DFT results

crystal, case, theory, remark, transition level above valence band (+4/+3) [eV], transition level below conduction band (+4/+3) [eV]
tausonite (SrTiO3), W_Sr defect, r2SCAN with HSE06 band edges + a polaron self-interaction correction, "spin-orbit coupling matters here, and is left out; less sure for a partly filled d or f shell; a charge may not be stable; the host's gap is unsure", 2.58, 0.75